Simulation summary

reaction Sc(acac)3* → Sc(CH3C(O)CHC(CH2)O)(acac)2* + H* on Sc/Si-terminated ScSi(010) (axes c < a < b), acac: acetylacetonate; optB88-vdW//rev-vdW-DF2 (remark: the same calculation in rev-vdW-DF2 missed its lab check); forward barrier E<sub>a</sub>,fwd, referenced to the adsorbed reactant: 0.76 eV; energy of the activated complex relative to the reactant in the gas phase: -5.08 eV
reaction Ta(Cp)* → Ta(cyclo[CCHCHCHCH])* + H* on Si-terminated TaSi2(10-12) precovered with 11.8 Si per nm², supercell area of 1.53 nm²; optB88-vdW//rev-vdW-DF2 (remark: the same calculation in rev-vdW-DF2 missed its lab check on clean surfaces' barriers); forward barrier E<sub>a</sub>,fwd, referenced to the adsorbed reactant: 2.16 eV; reverse barrier referenced to the products adsorbed separately: 1.94 eV; transition-state energy relative to that on the clean surface, both referenced to the gas phase: -0.13 eV
reaction MoH2Cp2* → MoHCp2* + H* on Mo(321) precovered with 1.8 (Cp) per nm², supercell area of 1.67 nm²; rev-vdW-DF2 (remark: this method missed its lab check on clean surfaces' barriers; an adsorbate's ring lies on the surface, and has nearly left its metal; an adsorbed state may be short-lived; it may split as it lands); forward barrier E<sub>a</sub>,fwd, referenced to the adsorbed reactant: 0.01 eV
dissociation of adsorbed Ru(CO)<sub>4</sub> into adsorbed Ru(CO)<sub>3</sub> and CO on Al-terminated RuAl(100) with 13.0 preadsorbed H atoms per nm², supercell area of 1.07 nm²; rev-vdW-DF2 (remark: this method missed its lab check on clean surfaces' barriers; the layer rearranges into a higher form than its reference, and a lower one may exist; it may split as it lands; the saddle has no imaginary mode on a rigid slab); forward barrier E<sub>a</sub>,fwd, referenced to the adsorbed reactant: 0.09 eV
the reaction Ta((CH3)3CN)(HN(CH3)2)(NH2)* → Ta((CH3)3CN)(NH2)* + HN(CH3)2* on N-terminated ε-TaN(10-11); RPBE//rev-vdW-DF2 (remark: the saddle is mainly another motion than the bond's breaking); forward barrier E<sub>a</sub>,fwd, referenced to the adsorbed reactant: 1.20 eV
cleavage of AlHCl<sub>2</sub>* into AlHCl* and Cl* on the Al/Cu-terminated (101) surface of θ-phase CuAl<sub>2</sub>; r2SCAN+rVV10//rev-vdW-DF2 (remark: the same calculation in rev-vdW-DF2 missed its lab check); forward barrier E<sub>a</sub>,fwd, referenced to the adsorbed reactant: 0.06 eV; energy of the activated complex relative to the reactant in the gas phase: -1.55 eV
reaction Ni(tmeda)(C2H5)Cl* → Ni(tmeda)(C2H4)Cl* + H* on Al-terminated Ni2Al3(10-11), tmeda: tetramethylethylenediamine; RPBE//rev-vdW-DF2 (remark: a bond is so stretched that an adsorbate may be little more than its pieces; a pose with a barely broken bond is lower; further bonds break past the saddle); forward barrier E<sub>a</sub>,fwd, referenced to the adsorbed reactant: 1.58 eV
surface reaction MoO<sub>2</sub>Cl<sub>2</sub>(a) → MoOCl<sub>2</sub>(a) + O(a) on the Si termination of Mo<sub>3</sub>Si(110) in the presence of 8.9 preadsorbed Si atoms per nm², supercell area of 1.35 nm²; optB88-vdW//rev-vdW-DF2 (remark: the same calculation in rev-vdW-DF2 missed its lab check on clean surfaces' barriers; an adsorbed state may be short-lived); forward barrier E<sub>a</sub>,fwd, referenced to the adsorbed reactant: 0.41 eV
the reaction AlH(N(CH3)2)2* → Al(N(CH3)2)2* + H* on Al-terminated NiAl(100); r2SCAN+rVV10//rev-vdW-DF2 (remark: the same calculation in rev-vdW-DF2 missed its lab check); forward barrier E<sub>a</sub>,fwd, referenced to the adsorbed reactant: 0.53 eV; energy of the activated complex relative to the reactant in the gas phase: -3.17 eV
ZrI<sub>3</sub>* → ZrI<sub>2</sub>* + I* on D0₂₃-ZrAl<sub>3</sub>(110), Al-terminated; rev-vdW-DF2 (remark: this method missed its lab check); forward barrier E<sub>a</sub>,fwd, referenced to the adsorbed reactant: 0.20 eV
surface reaction CCHCHCC_ads → CCHCHC_ads + C<sub>ads</sub> over Rh(100); rev-vdW-DF2 (remark: this method missed its lab check); forward barrier E<sub>a</sub>,fwd, referenced to the adsorbed reactant: 0.86 eV
reaction CoH(tmeda)Cl* → Co(tmeda)Cl* + H* on Co(0001), tmeda: tetramethylethylenediamine; RPBE//rev-vdW-DF2 (remark: only an estimate, as no saddle converged); forward barrier E<sub>a</sub>,fwd, referenced to the adsorbed reactant: 0.66 eV
surface reaction Ru(CH<sub>2</sub>CHCHCH<sub>2</sub>)(CO)<sub>3</sub>(ads) → Ru(CH<sub>2</sub>CHCHCH<sub>2</sub>)(CO)<sub>2</sub>(ads) + CO(ads) on CH<sub>2</sub>CHCHCH<sub>2</sub>-covered Ru(0001) (1.9 CH<sub>2</sub>CHCHCH<sub>2</sub> per nm²), supercell area of 1.59 nm²; r2SCAN+rVV10//rev-vdW-DF2 (remark: the same calculation in rev-vdW-DF2 missed its lab check on clean surfaces' barriers; a ligand is bound by another atom than usual); forward barrier E<sub>a</sub>,fwd, referenced to the adsorbed reactant: 0.63 eV
reaction Ir(C2H4)2(Cp)* → Ir(C2H4)(Cp)* + C2H4* on Ir(111) precovered with 3.7 NH per nm², supercell area of 1.61 nm²; optB88-vdW//rev-vdW-DF2 (remark: the same calculation in rev-vdW-DF2 missed its lab check on clean surfaces' barriers; the layer has a lower arrangement that the search missed; the search may have missed a lower arrangement of the layer; a lower path, on which other bonds change too, may exist; DFT didn't follow the whole path); forward barrier E<sub>a</sub>,fwd, referenced to the adsorbed reactant: 1.84 eV; energy of the activated complex relative to the reactant in the gas phase: 0.74 eV
reaction SiN(C(CH3)(NCH3))(CH3)* → Me-amd* + Si* on Ni/Si-terminated NiSi(010) (axes b < a < c), Me-amd: N,N'-dimethylacetamidinate; optB88-vdW//rev-vdW-DF2 (remark: the same calculation in rev-vdW-DF2 missed its lab check); forward barrier E<sub>a</sub>,fwd, referenced to the adsorbed reactant: 0.48 eV
reaction Ti(N(CH3)2)3(Cp)* → Ti(CH3NCH2)(N(CH3)2)2(Cp)* + H* on Si-terminated C54-TiSi2(111) precovered with 8.8 Cl per nm², supercell area of 1.82 nm²; RPBE//rev-vdW-DF2 (remark: the surface itself rearranges; the layer rearranges into a lower form than its reference; an adsorbed state may be short-lived; counts from the reactant's rearranged layer; may include a further rebuilding of the surface; only an estimate, as no saddle converged; the reactant is unbound in this method, so this means little); forward barrier E<sub>a</sub>,fwd, referenced to the adsorbed reactant: 0.97 eV